{"formula": "MFM capacitor at 0 V (ferroelectric: tetragonal P4mm BaTiO3 (001), both electrodes: Pt (001))", "case": "thickness 17 cation planes, TiO2 ends, fcc Pt electrodes strained to the ferroelectric, ideal sharp monodomain model, complete Sn replacement of the top interface's outermost cations, P pointing toward the top interface", "xc": "r²SCAN+rVV10", "remark": "not checked against measurements", "electric field in the film perpendicular to the interfaces (positive in the polarisation direction) [MV/cm]": 3.4}
{"formula": "rutile GeO2", "sg": "P4_2/mnm, #136", "case": "Cd_Ge, total magnetization (μB): 1 for q = -1, 0 for q = -2", "xc": "HISS", "remark": "such values missed their lab check", "classical (Franck-Condon) emission energy for radiative electron capture at charge -1 [eV]": 2.42, "vertical optical ionization energy, electron to the conduction band, initial charge state -2 [eV]": 4.10, "classical (Franck-Condon) emission energy for radiative hole capture at charge -2 [eV]": 0.94, "vertical hole photoionization energy of the defect in charge state -1 [eV]": 2.61}
{"formula": "SiO2(101) (α-cristobalite, 4.9 single silanols/nm²)", "case": "band of the bend of OH bonded to Si (mixed with the Si-O stretch of OH bonded to Si; motion of the slab's own bonds; the lower in wavenumber of 2 such; one mode per cell) at the reacting site after the step Y-O-H* + HfCl4 → Y-O-HfCl3* + HCl (earlier: YCp3 binds at O-H and loses Cp as CpH, then H2O replaces the grafted group's Cp with OH, releasing CpH (twice)), cell covering 1.6 square nanometres", "xc": "r²SCAN+rVV10", "remark": "one OH had gained or lost an atom beforehand, which the equation doesn't show; the product may have lower forms; less sure, as it couples to atoms that were held", "participation of the named motion in the band [%]": 53}
{"formula": "the aqueous cleavage of the Si-N bond of Si(NH2)(OH)2-NH2 (a cluster model of silicon nitride) by OH⁻ with N(CH3)4⁺", "case": "3 further explicit waters, etchant at 1 mol/L, its parts already together, associative path", "xc": "r²SCAN-D4/SMD//B3LYP-D4", "remark": "this method missed its lab check; in ωB97M-V/SMD it lies below a neighboring minimum, so is no barrier from that side", "Gibbs energy of the third activated complex (breaking of the Si-N bond and transfer of H) minus that of the separated reactants at 25 °C [kJ/mol]": 0.6}
{"formula": "the reactant complex of the gas-phase abstraction Ru(MeCp)2 + CH3 → Ru(cyclo[C(CH2)CHCHCHCH])(MeCp) + CH4", "case": "doublet", "xc": "ωB97X-D3(BJ)", "r_C–H (bond cleaved in the reaction) [Å]": 1.10, "Mayer bond order of the reaction's scissile C–H bond": 0.95, "carbon–hydrogen distance for the bond that the reaction forms [Å]": 3.65, "MBO(C–H) for the bond formed during the reaction": 0.00}
{"formula": "a-In–Ga–Zn–O with cation ratio In:Ga:Zn = 3:1:1", "case": "O atom (of a hydroxyl; neighbours In at 2.20 Å (which has 5 O), In at 2.22 Å (5 O), In at 2.40 Å (6 O); H at 1.003 Å; 1.0 Å from the defect) at interstitial H (charge +1; as a hydroxyl; nearest metals In at 2.6 Å, Ga at 2.7 Å, In at 2.7 Å, In at 2.8 Å and In at 2.8 Å)", "xc": "LAK ΔSCF on r²SCAN geometries", "remark": "a learned potential made the glass; without the cell's charged background, about 0.2 eV higher per unit of positive charge", "O 1s BE shift vs. mean O BE of the defect-free film [eV]": 1.11}
{"formula": "one hydrogen atom introduced into the amorphous W36Si14N50 structure", "case": "in one cell, at the most stable site, with nearby atoms N 1.03, Si 2.31, W 2.59 Å away, without zero-point energy", "xc": "RPBE on rescaled r²SCAN geometries", "remark": "not checked against measurements; a learned potential made the glass", "incorporation energy per atom at the most stable site (H2 gas reference) [eV]": -0.23}
{"formula": "Pt(111) surface, no adsorbates or surface termination groups", "case": "reaction WF5* → WF4* + F* (further dissociation; following WF6 → WF5* + F*; the grafted W is bonded to one Pt of the surface), cell cross-section 1.07 nm² parallel to the surface", "xc": "transition-state theory on rev-vdW-DF2//r²SCAN+rVV10", "remark": "not checked against measurements; its electronic state is in doubt", "log10(k/s⁻¹) at 100 °C": -0.1, "log10(k/s⁻¹) at 200 °C": 2.5, "log10(k/s⁻¹) at 300 °C": 4.1, "log10(k/s⁻¹) at 400 °C": 5.3}
{"formula": "GaP", "case": "P_Ga, total magnetization (μB): 0 for q = 0, 1 for q = -1", "xc": "HISS", "mass-weighted atomic displacement between the relaxed 0 and -1 charge states [amu^½ Å]": 2.01, "largest shift in atomic position between the relaxed 0 and -1 charge states [Å]": 0.20}
{"formula": "amorphous In-Zn oxide (In:Zn = 1:1)", "case": "O atom (bonded to 2 In and 2 Zn; 2.76 Å from the defect) at an O vacancy with one H 3.6 Å away (charge -1; as H on metal; the missing O was bonded to 1 In and 3 Zn; the metals nearest to the vacant site are In at 2.0 Å, Zn at 2.1 Å, In at 2.4 Å, In at 2.6 Å and Zn at 3.1 Å)", "xc": "LAK on r²SCAN geometries", "remark": "such values missed their lab check; a learned potential made the glass; it may ionize in a larger cell; metals trap two of the electrons, and in HSE06 such forms are almost never as stable as charge +1", "oxygen-17 quadrupolar coupling C_Q [MHz]": 2.91}
{"formula": "MgO", "case": "vanadium-on-magnesium substitution, lowest-energy structure taken separately for each charge", "xc": "DD-r²SCAN", "remark": "the supercell may bias an open shell's anisotropy; not checked against measurements", "rate of change of formation energy with (001) in-plane biaxial tensile strain at charge 0 [meV/%]": -35, "strain coefficient of the formation energy for uniaxial stress along [110], tension positive, charge state q = 0 [meV/%]": -17}
{"formula": "gaseous YCl2(NMe2)", "case": "name: dichloro(dimethylamido)yttrium", "xc": "r²SCAN-D4//ωB97X-D3(BJ)", "remark": "not checked against measurements", "vertical ionization energy [eV]": 8.34, "IE_ad [eV]": 7.69, "vertical electron affinity EA_v [eV]": 0.96, "EA_adiab [eV]": 1.08, "first VDE of the corresponding monoanion [eV]": 1.22}